First-principles data

cubic CaCo3B in Pm-3m, #221 by r2SCAN+rVV10 => density of states within about 0.2 eV of the Fermi level 0.482 states/eV per atom, spin polarisation near the Fermi level -12.42 %, largest spin moment on one atom 1.553 μB
tetragonal SrMgPd6 in P4/mmm, #123 by HSE06 => density of states within about 0.2 eV of the Fermi level 0.551 states/eV per atom
orthorhombic SrCaRh2Sn2 in Imma, #74 by SevenNet-l3i5 (machine-learned potential) => bulk modulus 30 GPa
rhombohedral Ga2Al5As7 in R3m, #160 by PBEsol => calculated smallest direct gap 1.140 eV
orthorhombic Al4NAs3 in Amm2, #38, (010) in-plane biaxial strain of +1% by PET-OMAD-S (machine-learned potential) => volume 19 Å³/atom
tetragonal HfNb2Mo5 in I4/mmm, #139 by HSE06 => formation energy 0.0 eV/atom
hexagonal Hf2Ti2Al3 in P6/mmm, #191 by SCAN => formation energy -0.3 eV/atom
tetragonal Mn4Pd3Cu in P4/mmm, #123 by PBEsol (remark: not the ground state; without LO-TO splitting) => highest zone-center phonon 239 cm-1